Computed values

a-In-Ga-O (cation ratio In:Ga = 1:2), Ga atom (bonded to 4 O; 3.77 Å from the defect) at interstitial H (charge -1; as H on metal; nearest metals Ga at 1.5 Å, Ga at 2.5 Å, Ga at 3.0 Å, Ga at 3.1 Å and Ga at 3.3 Å) / LAK on r²SCAN geometries (remark: such values missed their lab check; a learned potential made the glass; usually not the lowest form at this charge) / gallium-71 quadrupolar coupling C_Q: -27.8 MHz
amorphous In-Ga-Zn oxide (In:Ga:Zn = 1:4:1), Ga atom (bonded to 4 O; 3.84 Å from the defect) at an O vacancy (charge 0; the missing O was bonded to 1 In and 3 Ga; nearest metals Ga at 1.5 Å, Ga at 2.0 Å, Ga at 2.4 Å, In at 2.5 Å and Ga at 3.2 Å) / HSE06 on r²SCAN geometries (remark: such values missed their lab check; a learned potential made the glass) / gallium-71 quadrupolar coupling C_Q: 14.2 MHz
a-Ga-Zn-O (cation ratio Ga:Zn = 2:1), Ga atom (bonded to 5 O at 1.87 to 2.03 Å), quenched sample no. 8, free of defects / r2SCAN (remark: such values missed their lab check; a learned potential made the glass) / gallium-71 quadrupolar coupling C_Q: -9.7 MHz / electric field gradient asymmetry parameter: 0.66
amorphous In-Ga-Zn oxide (In:Ga:Zn = 10:1:1), Ga atom (bonded to 4 O at 1.82 to 1.91 Å), defect-free, quenched sample 7 / r2SCAN (remark: such values missed their lab check; a learned potential made the glass) / gallium-71 quadrupolar coupling C_Q: 17.9 MHz / electric field gradient asymmetry parameter: 0.08
amorphous form of Ga₂O₃, Ga atom (bonded to 4 O; 3.37 Å from the defect) at an O vacancy holding two H (charge +2; as one H on metal and a hydroxyl; the missing O was bonded to 3 Ga; nearest metals Ga at 1.7 Å, Ga at 2.1 Å, Ga at 2.9 Å, Ga at 3.3 Å and Ga at 3.4 Å) / LAK on r²SCAN geometries (remark: such values missed their lab check; a learned potential made the glass) / gallium-71 quadrupolar coupling C_Q: 21.4 MHz
amorphous In-Ga-Zn oxide (In:Ga:Zn = 3:2:1), Ga atom (bonded to 4 O; 3.46 Å from the defect) at an O vacancy holding two H (charge 0; as two H on metals; the missing O was bonded to 3 In and 1 Ga; nearest metals In at 2.1 Å, Ga at 2.2 Å, In at 2.4 Å, In at 2.4 Å and Ga at 3.7 Å) / LAK on r²SCAN geometries (remark: such values missed their lab check; a learned potential made the glass) / gallium-71 quadrupolar coupling C_Q: -11.4 MHz
a-In-Ga-O (cation ratio In:Ga = 1:5), Ga atom (bonded to 4 O at 1.78 to 1.86 Å), quenched sample no. 3, free of defects / HSE06 on r²SCAN geometries (remark: such values missed their lab check; a learned potential made the glass) / gallium-71 quadrupolar coupling C_Q: -17.5 MHz
a-Ga-Zn-O (cation ratio Ga:Zn = 5:1), Ga atom (bonded to 4 O; 3.96 Å from the defect) at an O vacancy (charge 0; the missing O was bonded to 3 Ga; nearest metals Ga at 1.4 Å, Ga at 1.6 Å, Ga at 2.0 Å, Ga at 2.8 Å and Zn at 3.1 Å) / HSE06 on r²SCAN geometries (remark: such values missed their lab check; a learned potential made the glass) / gallium-71 quadrupolar coupling C_Q: 18.1 MHz
amorphous indium gallium zinc oxide with an atomic ratio of In:Ga:Zn = 2:3:1, Ga atom (bonded to 4 O; 2.87 Å from the defect) at an O vacancy with one H 2.6 Å away (charge -1; as H on metal; the missing O was bonded to 3 In; the metals nearest to the vacant site are In at 1.5 Å, In at 2.0 Å, In at 2.3 Å, Ga at 3.1 Å and Zn at 3.2 Å) / HSE06 on r²SCAN geometries (remark: such values missed their lab check; a learned potential made the glass; metals trap two of the electrons, and in HSE06 such forms are almost never as stable as charge +1) / gallium-71 quadrupolar coupling C_Q: -16.1 MHz
amorphous indium gallium zinc oxide with an atomic ratio of In:Ga:Zn = 1:2:1, Ga atom (bonded to 4 O at 1.83 to 1.88 Å) (the higher in coupling of 2 such), quenched sample no. 6, free of defects / r2SCAN (remark: such values missed their lab check; a learned potential made the glass) / gallium-71 quadrupolar coupling C_Q: 10.5 MHz / electric field gradient asymmetry parameter: 0.70
a-In-Ga-O (cation ratio In:Ga = 2:1), Ga atom (bonded to 4 O at 1.83 to 1.87 Å), quenched sample no. 8, free of defects / HSE06 on r²SCAN geometries (remark: such values missed their lab check; a learned potential made the glass) / gallium-71 quadrupolar coupling C_Q: 15.2 MHz
a-Ga-Zn-O (cation ratio Ga:Zn = 1:1), Ga atom (bonded to 5 O; 3.16 Å from the defect) at interstitial H (charge -1; as H on metal; nearest metals Zn at 1.6 Å, Zn at 1.7 Å, Ga at 3.2 Å, Ga at 3.2 Å and Ga at 3.5 Å) / r2SCAN (remark: such values missed their lab check; a learned potential made the glass; usually not the lowest form at this charge; includes a lasting rearrangement of the glass) / gallium-71 quadrupolar coupling C_Q: 20.9 MHz / electric field gradient asymmetry parameter: 0.66
a-In-Ga-O (cation ratio In:Ga = 3:1), Ga atom (bonded to 5 O; 2.40 Å from the defect) at interstitial H (charge +1; as a hydroxyl; nearest metals Ga at 2.4 Å, In at 2.6 Å, In at 2.7 Å, In at 2.9 Å and In at 3.1 Å) / HSE06 on r²SCAN geometries (remark: such values missed their lab check; a learned potential made the glass) / gallium-71 quadrupolar coupling C_Q: 15.3 MHz
amorphous In-Ga-Zn oxide (In:Ga:Zn = 1:3:2), Ga atom (bonded to 4 O; 3.78 Å from the defect) at interstitial H (charge +1; as a hydroxyl; nearest metals Ga at 2.3 Å, Zn at 2.4 Å, Zn at 2.4 Å, Ga at 2.7 Å and Zn at 2.7 Å) / r2SCAN (remark: such values missed their lab check; a learned potential made the glass) / gallium-71 quadrupolar coupling C_Q: 13.2 MHz / electric field gradient asymmetry parameter: 0.50
amorphous indium gallium zinc oxide with an atomic ratio of In:Ga:Zn = 3:1:1, Ga atom (bonded to 5 O at 1.83 to 2.06 Å), quenched sample no. 5, free of defects / HSE06 on r²SCAN geometries (remark: such values missed their lab check; a learned potential made the glass) / gallium-71 quadrupolar coupling C_Q: 21.7 MHz
amorphous indium gallium zinc oxide with an atomic ratio of In:Ga:Zn = 2:1:3, Ga atom (with a share of the trapped electrons; neighbours O at 1.83, 1.94 and 1.98 Å; nearest metal In at 2.70 Å; 3.02 Å from the defect) at an O vacancy holding one H (charge -1; as H on metal; the missing O was bonded to 2 In, 1 Ga and 1 Zn; nearest metals In at 2.0 Å, In at 2.2 Å, Zn at 2.5 Å, Ga at 3.0 Å and Zn at 3.1 Å) / r2SCAN (remark: such values missed their lab check; a learned potential made the glass; metals trap two of the electrons, and in HSE06 such forms are almost never as stable as charge +1) / gallium-71 quadrupolar coupling C_Q: 25.6 MHz / electric field gradient asymmetry parameter: 0.82
a-In-Ga-O (cation ratio In:Ga = 1:1), Ga atom (bonded to 4 O; 3.90 Å from the defect) at an O vacancy holding one H (charge +1; as H on metal; the missing O was bonded to 1 In and 2 Ga; nearest metals Ga at 1.6 Å, In at 2.1 Å, Ga at 2.1 Å, In at 3.5 Å and Ga at 3.7 Å) / HSE06 on r²SCAN geometries (remark: such values missed their lab check; a learned potential made the glass) / gallium-71 quadrupolar coupling C_Q: -12.9 MHz
a-Ga-Zn-O (cation ratio Ga:Zn = 1:2), Ga atom (bonded to 4 O at 1.83 to 1.87 Å) (the highest in coupling of 3 such), quenched sample no. 5, free of defects / r2SCAN (remark: such values missed their lab check; a learned potential made the glass) / gallium-71 quadrupolar coupling C_Q: 16.1 MHz / electric field gradient asymmetry parameter: 0.37
amorphous InGaZnO4 (cooled at 3 K/ps), Ga atom (bonded to 4 O; 3.40 Å from the defect) at an O vacancy (charge +2; the missing O was bonded to 1 In and 1 Ga; nearest metals In at 2.3 Å, Zn at 2.9 Å, Ga at 3.1 Å, In at 3.2 Å and In at 3.3 Å) / HSE06 on r²SCAN geometries (remark: such values missed their lab check; a learned potential made the glass; includes a lasting rearrangement of the glass) / gallium-71 quadrupolar coupling C_Q: 17.9 MHz